Calculations on SiO$_2$ (silicon(IV) oxide) in P1 with LAK yield a calculated largest spacing between adjacent energy levels near the Fermi level of 6.289 eV and a calculated HOMO-LUMO gap of 6.289 eV. As measured, SiO2 (α-quartz, P3121) has a band gap of 8.9 eV.
Calculations on a neutral vacant Se site (next to 3 Bi) in a sheet of Bi$_3$SbSe$_3$Te$_3$ (20 atoms per supercell) with RPBE yield an electron affinity (EA) of 4.31 eV.
With PBE, we obtain for a (0 0 1) slab of AlNb$_4$Te$_8$ in F$\bar{4}$3m (11.2 Å thin film) a calculated E$_g$ of 0.00 eV.
With PBE, we obtain for GeSnO4 in C2 a V/N of 20.8 Å3/atom.
With HSEsol, we obtain for a sheet of CdNiCl4 in C2/m (2 layers) a maximum atom-resolved spin moment of 1.690 Bohr magnetons.
With WC, we obtain for a sheet of HfSSe in P21/m (1 layer) an electron affinity (EA) of 5.08 eV.
With PBEsol, we obtain for a (0 1 0) slab of Au$_2$Ag in Immm (8.2 Å thin film) a DOS near E$_F$ (about ±0.2 eV) of 0.291 states/eV per atom.
With r2SCAN, we obtain for a two-dimensional (2D) nanosheet of Pb$_2$SeS a valence band maximum below the vacuum level of 4.62 eV.
Calculations on a (11$\bar{2}$0) slab of Al$_4$Cu$_2$Ni in R3m (4.1 Å thin film) with PBE yield a mean nearest-neighbor separation of 2.537 Å, a film thickness t from the outermost nuclear positions of 2.981 Å and a shortest interatomic distance of 2.369 Å.
With r2SCAN+D3(BJ), we obtain for a (0 1 0) slab of Ga$_3$InN$_4$ in Cm (8.2 Å thin film) an electron affinity (EA) of 4.27 eV.
With SevenNet-0 (machine-learned potential), we obtain for As on the Sb site (7-fold site) in Ir3Ge7-type trimolybdenum heptaantimonide (site fraction 1/28) a substitution energy of -0.27 eV.
With PBEsol, we obtain for WTaTi in Imma a DOS near E$_F$ (about ±0.4 eV) of 0.782 states/eV per atom.
With PBEsol, we obtain for a neutral Ga-on-In antisite defect in GaIn$_3$Cd$_2$O$_8$ in R$\bar{3}$m (28 atoms per supercell) an average outward movement of the atoms coordinating the defect site of -0.130 Å and a largest atomic shift in the host crystal of 0.138 Å.
With PBEsol, we obtain for P on the Ge site in SiGe in Imm2 (doped at 1 in 16, biaxially strained by +1.2% in the (110) plane) an a-axis length of 3.881 Å, a b lattice parameter of 3.963 Å, a c of 5.604 Å, an average bond length at the dopant site (4 nearest neighbors) of 2.356 Å and a relative change in volume per atom of -0.819 %.
With PBEsol, we obtain for a (0 0 1) slab of Cs$_2$Te (dicesium telluride) in Pnma (17.1 Å thin film) a valence band maximum below the vacuum level of 3.11 eV. Experiment gives Cs2Te (Pnma) an ionisation energy of 3.5 eV (photoemission threshold).
With r2SCAN, we obtain for the (110) surface of Fe5Co4Ni in P4/mmm (5.9 Å film) a magnetization M of 2.28 μB/atom.